First-principles data

Crystal & Symmetry & System & Method & Remark & Mean electron mass [electron masses] \\
\hline
CdZn5STe5 & P3m1 & - & DFT (PBEsol) & doubtful: the gap is so narrow that the bands may be inverted & 0.09 \\
Pb$_3$HfZrTiO$_9$ & P3m1 & +2% equibiaxial strain in (0001) & revPBE & - & 0.50 \\
ordered In$_{0.25}$Ga$_{0.75}$N & Cm & -1% equibiaxial strain in (100) & DFT-LDA & - & 0.11 \\
ordered BiSbS$_{1.5}$Se$_{1.5}$ & R3m & +1% uniaxial strain parallel to [1-100] & PBE+D3(BJ) & - & 0.19 \\
Y3NbO7 & Cmmm & - & GLLB-SC & doubtful & 1.07 \\
TiSiO4 & Cmmm & - & DFT (PBEsol) & - & 0.82 \\
WSe$_3$ & P4/ncc & - & revTPSS & - & 0.40 \\
ordered Ga$_{0.75}$Al$_{0.25}$P$_{0.25}$As$_{0.75}$ & R3m & +1% equibiaxial strain in (0001) & PBE+D4 & - & 0.06 \\
InGaAlN$_3$ & P3m1 & - & DFT (PBE) & - & 0.14 \\
Sc3YAl2N6 & C2/m & - & DFT (PBEsol) & - & 0.22 \\
ordered SrHf$_{0.5}$Zr$_{0.5}$O$_3$ & P4/m & - & r2SCAN meta-GGA & - & 0.53 \\
NaH$_6$TeO$_6$F & R3 & uniaxial ε_[0001] = -2.4%, ε$_⊥$ = 0 & DFT (PBE) & - & 0.74 \\